DFT results

Cmcm ZrSi2(001) on P-3m1 HfSe2(0001) was studied in r²SCAN+rVV10, where its shortest distance across the interface equals 2.90 Å and its interface dipole barrier equals -0.594 eV.
ScRh3(100) (Pm-3m) on top of CuBSe2(101) (I-42d) was studied in r²SCAN+rVV10, where its shortest distance across the interface equals 1.98 Å and its interface dipole barrier equals -0.0501 eV.
CaF2(110) (Fm-3m) on top of SrBi2Ta2O9(100) (Cmc21) was studied in r²SCAN+rVV10, where its shortest distance across the interface equals 2.25 Å.
Ti3O(0001) (P-31c) on top of BN(111)B (F-43m) was studied in r²SCAN+rVV10, where its shortest distance across the interface equals 2.05 Å and its interface dipole barrier equals -0.847 eV.
Ag(111) (Fm-3m) on top of GeS(001) (Pnma), fit 3 was studied in r²SCAN+rVV10, where its shortest distance across the interface equals 2.51 Å and its interface dipole barrier equals 0.252 eV.
WC(10-10) (P-6m2) on top of Ge4As2Te7(0001) (R-3m) was studied in r²SCAN+rVV10, where its shortest distance across the interface equals 2.21 Å and its interface dipole barrier equals 0.930 eV.
Y2BiO2(001) (I4/mmm) on top of Cu2ZnSnSe4(100) (I-4) was studied in r²SCAN+rVV10, where its shortest distance across the interface equals 2.87 Å and its interface dipole barrier equals -1.31 eV.
Within r²SCAN+rVV10, TaN(10-10) (P-62m) on top of ScAl3N4(010) (Cm) [wurtzite (11-20)] is found to have a shortest distance across the interface of 1.91 Å and an interface dipole barrier of 1.15 eV.
HfSiS(001) (P4/nmm) on top of CaPtO3(110) (Cmcm) was studied in r²SCAN+rVV10, where its shortest distance across the interface equals 1.94 Å and its interface dipole barrier equals -0.478 eV.
RuO2(100) (P42/mnm) on top of CaTiO3(100) (Pnma), fit 2 was studied in r²SCAN+rVV10, where its shortest distance across the interface equals 1.90 Å and its interface dipole barrier equals 0.939 eV.
FePd(100) (P4/mmm) on top of LaTaO4(001) (P21/c) was studied in r²SCAN+rVV10, where its shortest distance across the interface equals 1.99 Å and its interface dipole barrier equals 1.75 eV.
Within r²SCAN+rVV10, SrHg(111) (Pm-3m) on top of AlAsO4(0001) (P3121) is found to have a shortest distance across the interface of 2.31 Å.
BaMg2Bi2(0001) (P-3m1) on top of SiO2(10-11) (P3221), fit 3 was studied in r²SCAN+rVV10, where its shortest distance across the interface equals 1.83 Å.
Within r²SCAN+rVV10, RuAl(100) (Pm-3m) on top of Sb2Se3(100) (Pnma) is found to have a shortest distance across the interface of 2.38 Å and an interface dipole barrier of 0.137 eV.
Au(111) (Fm-3m) on top of TiP2S6(100) (Fdd2) was studied in r²SCAN+rVV10, where its shortest distance across the interface equals 2.46 Å and its interface dipole barrier equals 0.0291 eV.
P6/mmm SrPd5(10-10) on F-43m SiC(110) was studied in r²SCAN+rVV10, where its shortest distance across the interface equals 2.13 Å and its interface dipole barrier equals 0.0888 eV.